Simulation summary

Task: estimate the r2SCAN result for Cu at the Σ5 symmetric tilt grain boundary with [001] tilt axis and (310) GB plane in bcc Ta (Ta substitutional site, 3.2 Å off the boundary plane, 1 solute/1.04 nm²) (remark: this method missed its lab check).
Answer: segregation energy from a substitutional site in bulk Ta (negative if bound) -0.30 eV